DFT results

Calculations on Cs₂Au₂TiTe₄ [P4₂/mcm] with r²SCAN+rVV10 yield a magnetic moment per atom of 0.00 μB/atom.

With DFT (PBEsol), we obtain for Ni2PtGa3 [Cmmm] a magnetic moment per atom of 0.00 μB/atom.

Calculations on TaOI₃ [C2/m] with r²SCAN+rVV10 yield a magnetic moment per atom of 0.00 μB/atom.

Calculations on Hf₄Ta₈CuC₁₀ [P2/m] with DFT (r2SCAN) yield a magnetic moment per atom of 0.00 μB/atom.

Calculations on Mg35Se [Pm] with DFT (r2SCAN) yield a magnetic moment per atom of 0.00 μB/atom.

Calculations on BaWS₄ [Pnna] with DFT (r2SCAN) yield a magnetic moment per atom of 0.00 μB/atom.

Calculations on LiSr4BiTe3 [P-3m1] with r²SCAN+rVV10 yield a magnetic moment per atom of 0.00 μB/atom.

Calculations on WCo₂Zn [Fm3̄m] with DFT (r2SCAN) yield a magnetic moment per atom of 0.50 μB/atom.

Calculations on CdZn₂Sn₃N₆ [C2] with r²SCAN+rVV10 yield a magnetic moment per atom of 0.00 μB/atom.

With r²SCAN+U, we obtain for Fe₄As₂O₉ [P321] a magnetic moment per atom of 0.00 μB/atom.

Calculations on VO(AsO₄) [P2₁/c] with r²SCAN+rVV10 yield a magnetic moment per atom of 0.00 μB/atom.

Calculations on Ba₃Ru₄Sn₁₃ [Pm3̄n] with DFT (r2SCAN) yield a magnetic moment per atom of 0.00 μB/atom.

With hybrid DFT (HSE06), we obtain for Zn₄PS₂Br [Pmn2₁] a magnetic moment per atom of 0.00 μB/atom.

Calculations on A15 W₃Si with DFT (r2SCAN) yield a magnetic moment per atom of 0.00 μB/atom.

Calculations on RbSbS₃ [Pca2₁] with r²SCAN+rVV10 yield a magnetic moment per atom of 0.00 μB/atom.

Calculations on Sr₂RhSn [Amm2] with DFT (r2SCAN) yield a magnetic moment per atom of 0.00 μB/atom.

Calculations on SrLa₁₂Sn₂TcO₂₄ [R3̄] with HSEsol yield a magnetic moment per atom of 0.12 μB/atom.

With DFT (r2SCAN), we obtain for Mn₆Ge [P2₁/m] a magnetic moment per atom of 0.00 μB/atom.

With hybrid DFT (HSE06), we obtain for Lu4Ta12O35S [Cm] a magnetic moment per atom of 0.00 μB/atom.

Calculations on Zr₄Co₂C [Fd3̄m] with DFT (r2SCAN) yield a magnetic moment per atom of 0.00 μB/atom.

With hybrid DFT (HSE06), we obtain for La2AlBN4 [I-4] a magnetic moment per atom of 0.00 μB/atom.

Calculations on Zr₂N₂Te [P3̄m1] with r²SCAN+rVV10 yield a magnetic moment per atom of 0.00 μB/atom.

Calculations on Fe₄SnSb [P6̄2m] with DFT (r2SCAN) yield a magnetic moment per atom of 1.73 μB/atom.

With r²SCAN+rVV10, we obtain for Ga4Te3Se [P63/mmc] a magnetic moment per atom of 0.00 μB/atom.